Relaxed structures from a DFT study of B on Si's site at the Si core of the Lomer edge dislocation in SiC (F-43m)

They can include metastable forms and reference structures, such as a clean host or a free molecule. Learned potentials proposed many of the starting structures, and made any amorphous part.

The defect in the dipole's cell (BC280Si279, charge +1), relaxed in r2SCAN:
560
Lattice="15.3561 -15.482 -1.5404 15.3562 15.482 1.5401 0 0 12.3218" pbc="T T T"
Si 15.314 -13.821 0
C 13.917 -12.653 0
C 16.971 -12.727 0
Si 15.75 -9.401 0
Si 18.833 -9.449 -0.002
Si 12.737 -9.322 0.001
Si 9.728 -9.211 0.001
C 20.433 -8.354 0
C 14.277 -8.268 0.001
C 17.317 -8.31 -0.001
C 8.187 -8.197 0.002
C 11.269 -8.208 0.002
Si 6.652 -5.156 -0.006
Si 9.712 -5.153 -0.007
Si 12.736 -5.079 0.002
Si 15.737 -4.997 0.003
Si 18.823 -4.951 0
Si 21.967 -4.878 0
Si 25.122 -4.877 0
C 8.178 -4.142 -0.026
C 11.191 -4.06 0.003
C 5.191 -4.044 -0.011
C 14.165 -3.914 0.005
C 17.214 -3.863 0.001
C 20.339 -3.791 0
C 26.749 -3.79 0
C 23.544 -3.692 0
Si 7.024 -1.04 -0.044
Si 9.325 -1.029 0.012
Si 4.176 -0.678 0.004
Si 12.191 -0.67 0.007
Si 1.126 -0.583 0.001
Si 15.248 -0.582 0.002
Si 18.354 -0.516 0.001
Si 28.734 -0.516 0
Si 21.55 -0.365 0
Si 25.538 -0.365 0
C 15.068 -14.906 1.54
Si 14.074 -11.565 1.541
Si 17.125 -11.634 1.54
C 18.763 -10.564 1.54
C 15.665 -10.492 1.541
C 12.676 -10.374 1.542
Si 8.185 -7.183 1.54
Si 11.266 -7.184 1.539
Si 14.287 -7.2 1.541
Si 17.329 -7.199 1.541
Si 20.436 -7.204 1.54
Si 23.544 -7.204 1.54
C 6.644 -6.168 1.537
C 9.726 -6.165 1.536
C 12.775 -6.119 1.541
C 15.789 -6.088 1.542
C 18.867 -6.077 1.541
C 21.988 -6.035 1.54
Si 8.181 -3.165 1.535
Si 5.251 -3.012 1.539
Si 11.122 -3.014 1.544
Si 14.041 -2.823 1.542
Si 17.097 -2.76 1.541
Si 20.256 -2.667 1.54
Si 26.832 -2.666 1.54
Si 23.544 -2.536 1.54
C 6.768 -2.041 1.521
C 9.601 -2.045 1.538
C 3.929 -1.759 1.541
C 12.441 -1.757 1.539
C 15.461 -1.671 1.54
C 18.557 -1.612 1.54
C 28.529 -1.612 1.54
C 21.77 -1.481 1.54
C 25.317 -1.48 1.54
Si 6.237 1.435 1.542
Si 10.133 1.445 1.546
Si 3.05 1.597 1.541
Si 13.324 1.602 1.543
Si 16.416 1.663 1.541
Si 19.438 1.758 1.541
Si 27.649 1.757 1.541
Si 22.255 2.084 1.541
Si 24.832 2.084 1.541
C 8.19 2.413 1.541
C 4.784 2.653 1.54
C 11.591 2.658 1.541
C 14.76 2.758 1.54
C 17.814 2.83 1.541
C 20.7 3.047 1.541
C 26.387 3.047 1.541
C 23.543 3.321 1.541
Si 6.623 5.949 1.541
Si 9.753 5.953 1.542
Si 12.902 6.043 1.541
Si 15.983 6.086 1.541
Si 18.994 6.161 1.541
Si 22.002 6.271 1.541
C 8.188 7.114 1.541
C 11.3 7.133 1.541
C 14.418 7.178 1.54
C 17.456 7.218 1.541
C 20.462 7.274 1.542
Si 19.002 10.416 1.535
Si 12.911 10.535 1.54
Si 15.999 10.491 1.541
C 14.519 11.622 1.54
C 17.568 11.573 1.542
Si 15.315 -13.821 3.08
C 13.917 -12.653 3.081
C 16.971 -12.727 3.081
Si 15.749 -9.401 3.081
Si 18.833 -9.449 3.083
Si 12.734 -9.319 3.081
Si 9.727 -9.209 3.081
C 20.433 -8.354 3.081
C 14.276 -8.267 3.081
C 17.317 -8.311 3.082
C 8.187 -8.192 3.081
C 11.265 -8.202 3.081
Si 6.649 -5.157 3.081
Si 9.719 -5.156 3.081
Si 12.733 -5.073 3.081
Si 15.733 -4.993 3.081
Si 18.822 -4.95 3.081
Si 21.966 -4.878 3.08
Si 25.122 -4.877 3.08
C 8.184 -4.164 3.081
C 5.181 -4.053 3.081
C 11.194 -4.057 3.081
C 14.162 -3.907 3.081
C 17.213 -3.861 3.081
C 20.338 -3.791 3.08
C 26.749 -3.79 3.08
C 23.544 -3.692 3.08
Si 7.033 -1.037 3.081
Si 9.332 -1.035 3.081
Si 4.175 -0.677 3.081
Si 12.195 -0.673 3.081
Si 1.124 -0.583 3.081
Si 15.249 -0.582 3.081
Si 18.354 -0.516 3.081
Si 28.732 -0.516 3.08
Si 21.55 -0.365 3.08
Si 25.537 -0.365 3.08
C 5.897 0.378 3.08
C 10.473 0.38 3.081
C 2.8 0.514 3.081
C 13.573 0.516 3.081
C 16.662 0.576 3.081
C 19.759 0.672 3.081
C 27.327 0.672 3.08
C 22.725 1.067 3.08
C 24.362 1.067 3.081
Si 8.188 3.584 3.081
Si 4.91 3.76 3.081
Si 11.466 3.767 3.081
Si 14.607 3.853 3.081
Si 17.657 3.918 3.081
Si 20.609 4.098 3.081
Si 26.478 4.097 3.081
Si 23.543 4.285 3.081
C 6.598 4.784 3.081
C 9.778 4.788 3.081
C 12.97 4.923 3.081
C 16.067 4.993 3.081
C 19.054 5.108 3.082
C 22.013 5.268 3.082
C 25.074 5.268 3.082
Si 11.297 8.282 3.081
Si 14.406 8.29 3.081
Si 17.447 8.289 3.079
Si 20.462 8.298 3.079
C 9.743 9.449 3.081
C 12.866 9.409 3.081
C 15.945 9.4 3.081
C 18.96 9.371 3.078
Si 14.635 12.724 3.081
Si 17.689 12.66 3.082
C 16.268 13.812 3.08
C 15.07 -14.907 4.621
Si 14.075 -11.566 4.62
Si 17.128 -11.636 4.622
C 18.769 -10.571 4.625
C 15.668 -10.493 4.622
C 12.677 -10.375 4.62
Si 8.185 -7.183 4.622
Si 11.266 -7.184 4.623
Si 14.287 -7.2 4.621
Si 17.328 -7.198 4.621
Si 20.437 -7.204 4.621
Si 23.544 -7.204 4.62
C 6.644 -6.168 4.625
C 9.726 -6.165 4.626
C 12.775 -6.119 4.62
C 15.788 -6.087 4.62
C 18.867 -6.077 4.621
C 21.988 -6.034 4.621
Si 8.181 -3.165 4.627
Si 5.251 -3.012 4.623
Si 11.122 -3.014 4.617
Si 14.041 -2.823 4.619
Si 17.097 -2.76 4.62
Si 20.257 -2.667 4.621
Si 26.832 -2.666 4.621
Si 23.544 -2.536 4.621
C 6.768 -2.041 4.641
C 9.601 -2.045 4.623
C 3.929 -1.759 4.621
C 12.441 -1.757 4.622
C 15.461 -1.671 4.621
C 18.557 -1.612 4.621
C 28.529 -1.612 4.621
C 21.77 -1.48 4.621
C 25.317 -1.48 4.621
Si 6.237 1.436 4.619
Si 10.133 1.445 4.615
Si 3.05 1.597 4.62
Si 13.324 1.602 4.619
Si 16.416 1.663 4.62
Si 19.438 1.757 4.621
Si 27.649 1.757 4.621
Si 22.254 2.084 4.621
Si 24.832 2.083 4.621
C 8.19 2.413 4.62
C 4.784 2.653 4.621
C 11.591 2.658 4.62
C 14.759 2.758 4.621
C 17.814 2.829 4.621
C 20.7 3.046 4.621
C 26.386 3.046 4.621
C 23.543 3.32 4.621
Si 6.622 5.949 4.62
Si 9.753 5.953 4.619
Si 12.903 6.043 4.621
Si 15.985 6.087 4.621
Si 18.996 6.164 4.621
Si 22.002 6.274 4.621
C 8.188 7.114 4.62
C 11.3 7.133 4.62
C 14.418 7.178 4.621
C 17.458 7.221 4.621
C 20.464 7.28 4.621
Si 18.998 10.414 4.621
Si 12.911 10.535 4.621
Si 15.999 10.493 4.621
C 14.518 11.622 4.621
C 17.568 11.576 4.621
Si 9.325 -1.029 6.149
Si 15.32 -13.821 6.16
C 13.921 -12.654 6.161
C 16.981 -12.731 6.163
Si 15.751 -9.401 6.161
Si 18.834 -9.448 6.162
Si 12.738 -9.322 6.16
Si 9.729 -9.211 6.16
C 20.434 -8.354 6.161
C 14.278 -8.268 6.161
C 17.318 -8.31 6.161
C 8.187 -8.197 6.16
C 11.269 -8.208 6.159
Si 6.652 -5.156 6.167
Si 9.712 -5.153 6.169
Si 12.735 -5.079 6.159
Si 15.737 -4.997 6.159
Si 18.823 -4.951 6.161
Si 21.967 -4.878 6.161
Si 25.122 -4.877 6.161
C 8.178 -4.141 6.188
C 11.191 -4.06 6.158
C 5.191 -4.044 6.172
C 14.165 -3.914 6.156
C 17.214 -3.863 6.16
C 20.339 -3.791 6.161
C 26.749 -3.79 6.161
C 23.544 -3.692 6.161
Si 7.024 -1.04 6.205
Si 4.177 -0.678 6.157
Si 12.191 -0.67 6.154
Si 1.126 -0.583 6.16
Si 15.248 -0.582 6.159
Si 18.354 -0.516 6.16
Si 28.734 -0.516 6.161
Si 21.55 -0.366 6.161
Si 25.538 -0.365 6.161
C 5.901 0.378 6.157
C 10.461 0.386 6.165
C 2.803 0.514 6.162
C 13.567 0.517 6.162
C 16.659 0.576 6.161
C 19.758 0.672 6.161
C 27.328 0.672 6.161
C 22.725 1.067 6.161
C 24.362 1.067 6.161
Si 8.185 3.595 6.153
Si 4.919 3.749 6.167
Si 11.463 3.769 6.158
Si 14.604 3.852 6.161
Si 17.656 3.918 6.16
Si 20.608 4.098 6.16
Si 26.479 4.097 6.16
Si 23.543 4.285 6.16
C 6.598 4.786 6.16
C 9.778 4.791 6.159
C 12.968 4.922 6.161
C 16.065 4.992 6.161
C 19.054 5.108 6.16
C 22.013 5.268 6.16
C 25.074 5.268 6.16
Si 11.297 8.282 6.161
Si 14.406 8.29 6.161
Si 17.447 8.289 6.163
Si 20.462 8.298 6.163
C 9.743 9.449 6.161
C 12.866 9.409 6.161
C 15.945 9.4 6.161
C 18.96 9.371 6.164
Si 14.635 12.723 6.161
Si 17.689 12.66 6.16
C 16.268 13.812 6.161
C 15.08 -14.906 7.701
Si 14.077 -11.566 7.701
Si 17.131 -11.636 7.701
C 18.771 -10.57 7.701
C 15.67 -10.494 7.701
C 12.679 -10.376 7.701
Si 8.187 -7.19 7.701
Si 11.271 -7.192 7.699
Si 14.29 -7.202 7.7
Si 17.33 -7.198 7.701
Si 20.438 -7.204 7.701
Si 23.545 -7.204 7.701
C 6.642 -6.179 7.7
C 9.732 -6.178 7.7
C 12.777 -6.122 7.7
C 15.79 -6.087 7.7
C 18.868 -6.077 7.701
C 21.989 -6.034 7.701
Si 8.155 -3.151 7.746
Si 5.263 -3.011 7.718
Si 11.135 -3.042 7.695
Si 14.058 -2.842 7.694
Si 17.102 -2.764 7.7
Si 20.258 -2.668 7.701
Si 26.832 -2.666 7.701
Si 23.545 -2.537 7.701
C 9.6 -2.043 7.702
C 3.93 -1.77 7.695
C 12.45 -1.779 7.688
C 15.462 -1.674 7.7
C 18.557 -1.612 7.701
C 28.531 -1.612 7.701
C 21.771 -1.48 7.701
C 25.318 -1.48 7.701
Si 6.271 1.399 7.707
Si 10.072 1.487 7.669
Si 3.065 1.594 7.7
Si 13.305 1.606 7.693
Si 16.41 1.664 7.699
Si 19.436 1.758 7.701
Si 27.652 1.757 7.701
Si 22.254 2.084 7.701
Si 24.833 2.084 7.701
C 8.195 2.427 7.689
C 4.809 2.628 7.714
C 11.573 2.656 7.701
C 14.749 2.755 7.702
C 17.81 2.829 7.701
C 20.699 3.046 7.701
C 26.388 3.046 7.701
C 23.544 3.321 7.701
Si 6.625 5.949 7.701
Si 9.753 5.954 7.7
Si 12.901 6.042 7.701
Si 15.982 6.086 7.701
Si 18.993 6.161 7.7
Si 22.002 6.271 7.7
C 8.188 7.114 7.701
C 11.299 7.132 7.701
C 14.417 7.178 7.702
C 17.455 7.218 7.701
C 20.462 7.274 7.7
Si 19.002 10.416 7.707
Si 12.911 10.535 7.701
Si 15.999 10.491 7.7
C 14.519 11.622 7.701
C 17.568 11.573 7.699
C 6.778 -1.965 7.84
Si 15.321 -13.821 9.242
C 13.921 -12.654 9.241
C 16.981 -12.731 9.24
Si 15.751 -9.401 9.241
Si 18.834 -9.448 9.24
Si 12.739 -9.323 9.241
Si 9.729 -9.212 9.241
C 20.434 -8.354 9.241
C 14.278 -8.268 9.241
C 17.318 -8.31 9.241
C 8.188 -8.198 9.241
C 11.27 -8.208 9.241
Si 6.647 -5.174 9.242
Si 9.724 -5.175 9.242
Si 12.74 -5.084 9.241
Si 15.739 -4.998 9.241
Si 18.824 -4.951 9.241
Si 21.968 -4.879 9.241
Si 25.122 -4.878 9.241
C 8.19 -4.188 9.242
C 5.181 -4.065 9.242
C 11.196 -4.065 9.242
C 14.166 -3.914 9.241
C 17.215 -3.863 9.241
C 20.339 -3.791 9.241
C 26.75 -3.79 9.241
C 23.544 -3.692 9.241
B 6.663 -1.174 9.241
Si 9.578 -1.13 9.242
Si 12.284 -0.76 9.242
Si 4.17 -0.723 9.242
Si 1.131 -0.59 9.242
Si 15.26 -0.594 9.241
Si 18.356 -0.518 9.241
Si 28.736 -0.517 9.241
Si 21.551 -0.366 9.241
Si 25.539 -0.365 9.241
C 6.073 0.269 9.241
C 2.832 0.513 9.242
C 10.272 0.471 9.242
C 13.545 0.525 9.242
C 16.654 0.579 9.241
C 19.757 0.673 9.241
C 27.332 0.673 9.241
C 22.725 1.067 9.241
C 24.363 1.067 9.241
Si 8.19 3.594 9.242
Si 4.921 3.75 9.242
Si 11.458 3.768 9.242
Si 14.601 3.852 9.241
Si 17.654 3.918 9.241
Si 20.607 4.098 9.241
Si 26.48 4.097 9.241
Si 23.544 4.285 9.241
C 6.601 4.784 9.242
C 9.777 4.792 9.242
C 12.965 4.921 9.241
C 16.063 4.991 9.241
C 19.052 5.107 9.241
C 22.013 5.267 9.241
C 25.075 5.267 9.241
Si 11.297 8.282 9.242
Si 14.405 8.29 9.242
Si 17.444 8.285 9.241
Si 20.458 8.291 9.24
C 9.744 9.449 9.242
C 12.865 9.408 9.241
C 15.944 9.399 9.241
C 18.956 9.363 9.241
Si 14.636 12.722 9.241
Si 17.687 12.652 9.237
C 16.272 13.81 9.241
C 6.778 -1.965 10.643
Si 8.155 -3.151 10.737
C 15.07 -14.906 10.782
Si 14.076 -11.566 10.782
Si 17.129 -11.636 10.78
C 18.769 -10.571 10.777
C 15.668 -10.493 10.781
C 12.678 -10.376 10.782
Si 8.187 -7.19 10.782
Si 11.271 -7.192 10.783
Si 14.29 -7.202 10.782
Si 17.33 -7.199 10.781
Si 20.437 -7.204 10.782
Si 23.544 -7.204 10.782
C 6.642 -6.179 10.783
C 9.732 -6.178 10.783
C 12.777 -6.122 10.783
C 15.79 -6.087 10.782
C 18.868 -6.077 10.782
C 21.989 -6.034 10.782
Si 5.263 -3.011 10.765
Si 11.135 -3.042 10.788
Si 14.058 -2.842 10.789
Si 17.102 -2.764 10.783
Si 20.258 -2.667 10.782
Si 26.832 -2.666 10.782
Si 23.545 -2.537 10.782
C 9.6 -2.043 10.781
C 3.93 -1.77 10.788
C 12.45 -1.779 10.796
C 15.462 -1.674 10.783
C 18.557 -1.612 10.782
C 28.531 -1.611 10.782
C 21.771 -1.48 10.782
C 25.318 -1.48 10.782
Si 6.271 1.398 10.776
Si 10.072 1.487 10.814
Si 3.065 1.594 10.783
Si 13.305 1.606 10.79
Si 16.41 1.664 10.784
Si 19.436 1.758 10.782
Si 27.652 1.757 10.782
Si 22.254 2.084 10.782
Si 24.833 2.084 10.782
C 8.195 2.427 10.794
C 4.809 2.628 10.769
C 11.573 2.656 10.782
C 14.749 2.755 10.78
C 17.809 2.829 10.781
C 20.699 3.046 10.782
C 26.388 3.046 10.781
C 23.544 3.321 10.782
Si 6.625 5.949 10.782
Si 9.753 5.954 10.783
Si 12.901 6.042 10.782
Si 15.982 6.085 10.781
Si 18.993 6.161 10.782
Si 22.001 6.271 10.782
C 8.188 7.114 10.782
C 11.299 7.132 10.782
C 14.417 7.177 10.782
C 17.455 7.217 10.782
C 20.461 7.273 10.782
Si 18.995 10.405 10.782
Si 12.911 10.534 10.782
Si 15.999 10.491 10.782
C 14.519 11.622 10.782
C 17.57 11.574 10.782
C 5.901 0.378 12.326
C 10.461 0.386 12.319
C 2.803 0.514 12.321
C 13.567 0.517 12.321
C 16.659 0.577 12.322
C 19.758 0.673 12.322
C 27.328 0.672 12.322
C 22.725 1.067 12.322
C 24.362 1.067 12.322
Si 8.185 3.595 12.33
Si 4.919 3.749 12.316
Si 11.463 3.769 12.325
Si 14.604 3.852 12.322
Si 17.656 3.918 12.322
Si 20.608 4.098 12.322
Si 26.479 4.097 12.322
Si 23.544 4.285 12.322
C 6.598 4.786 12.323
C 9.778 4.791 12.325
C 12.968 4.922 12.322
C 16.065 4.992 12.321
C 19.053 5.107 12.322
C 22.013 5.268 12.322
C 25.075 5.268 12.322
Si 11.297 8.282 12.322
Si 14.406 8.29 12.322
Si 17.444 8.285 12.322
Si 20.458 8.291 12.323
C 9.743 9.449 12.322
C 12.865 9.408 12.322
C 15.945 9.399 12.322
C 18.956 9.363 12.322
Si 14.636 12.722 12.322
Si 17.687 12.652 12.326
C 16.272 13.81 12.322
